First-principles data

Compound  Symmetry  Theory  Remark  Result
Y5ZnAl4 intermetallic  P4/mmm, #123  r2SCAN meta-GGA  -  Re ε_r at 633 nm wavelength -1.2; imaginary relative permittivity (2nk) at 633 nm 32
Sc8Ti intermetallic  I4/mmm, #139  r2SCAN meta-GGA  -  log-log slope of magnetic moment versus volume 0.93; modulus of hydrostatic compression 55.7 GPa
Cu10Mn2Fe3Sn5S20  I222, #23  HSE06 hybrid DFT  -  theoretical SOC-corrected band gap 1.49 eV
praseodymium osmium boride (PrOs4B4)  P42/n, #86  r2SCAN meta-GGA  -  Re ε_r at 633 nm wavelength 17; imaginary relative permittivity (2nk) at 633 nm 19
Zr2WMn3 intermetallic  R-3m, #166  r2SCAN meta-GGA  metallic, and in good metals electrons carry most of the heat  ratio of bulk to shear moduli (K/G) 1.88; longitudinal sound velocity v_L 5.14 km s⁻¹; transverse wave speed c_T 2.87 km s⁻¹; average sound velocity 3.19 km s⁻¹; T_Debye 377 K; lower limit of lattice thermal conductivity 0.95 W/(m K)
Pd2TiAl  P4/mmm  r2SCAN meta-GGA  -  ω_p 4.75 eV; Fermi velocity v_F (rms) 5.16 ×10⁵ m/s; figure of merit ρ_0λ 11.9 ×10⁻¹⁶ Ω m²; ħω_p,min 4.48 eV; largest principal plasma frequency 4.88 eV; resistivity scaling figure of merit ρλ for the best axis 10.6 ×10⁻¹⁶ Ω m²
ZrRh2Pt intermetallic  P4/mmm, #123  r2SCAN meta-GGA  -  cell volume per atom 15 Å³ per atom
BaCuScTe2Se  Cmcm, #63  r2SCAN+SOC  -  VB spin splitting 0.00 meV; spin-splitting coefficient α_VB 0.00 eV Å; spin-orbit-induced spin splitting in the conduction band 0.00 meV; spin-splitting parameter α of the conduction band 0.00 eV Å